Simulation summary

r2SCAN with HSE06 band edges run on defect spinel Zn₂Ti₃O₈, substitutional vanadium on the zinc site (remark: further charges may be stable) finished: ZPL position for hole capture by a center of charge +2 = 2.82 eV, lattice reorganization energy λ (h⁺ capture, initial q = +2) = 1.12 eV, ⟨ħω⟩ (h⁺ capture, initial q = +2) = 84 meV, lower bound to the Huang-Rhys S factor for hole capture at a centre in charge state +2 = 13.4, classical barrier for nonradiative hole capture in charge state +2 = 0.65 eV, emission peak energy for radiative hole capture in charge state +2 = 1.70 eV
r2SCAN+rVV10 with HSE06 band edges run on CsErZnSe₃ (Cmcm), point defect Vac_Se, site 8f at 0 0.38 0.56 (remark: further charges may be stable) finished: ZPL (e⁻ capture at q = +1) = 1.86 eV, Franck-Condon shift dFC for capture of an electron by a center of charge +1 = 0.79 eV, ⟨ħω⟩ (e⁻ capture, initial q = +1) = 17 meV, lower bound to the Huang-Rhys S factor for electron capture at a centre in charge state +1 = 47.6, classical activation energy for non-radiative electron capture by a centre of charge +1 = 0.36 eV, peak emission energy Eem for electron capture at charge +1 (if radiative) = 1.07 eV
r2SCAN with HSE06 band edges run on devitrite (Na₂Ca₃Si₆O₁₆), point defect Vac_Ca, site 2i at 0.47 0.62 0.62 finished: ZPL (e⁻ capture at q = -1) = 3.54 eV, Franck-Condon shift dFC for capture of an electron by a center of charge -1 = 1.40 eV, ⟨ħω⟩ (e⁻ capture, initial q = -1) = 87 meV, lower bound to the Huang-Rhys S factor for electron capture at a centre in charge state -1 = 16.2, classical activation energy for non-radiative electron capture by a centre of charge -1 = 0.82 eV, peak emission energy Eem for electron capture at charge -1 (if radiative) = 2.14 eV
r2SCAN with HSE06 band edges run on SrTeO4 (Pbcn), F on O's site, site 8d at 0.21 0.33 0.13 finished: ZPL position for hole capture by a center of charge -1 = 2.63 eV, lattice reorganization energy λ (h⁺ capture, initial q = -1) = 1.29 eV, ⟨ħω⟩ (h⁺ capture, initial q = -1) = 47 meV, lower bound to the Huang-Rhys S factor for hole capture at a centre in charge state -1 = 27.5, classical barrier for nonradiative hole capture in charge state -1 = 0.35 eV, emission peak energy for radiative hole capture in charge state -1 = 1.35 eV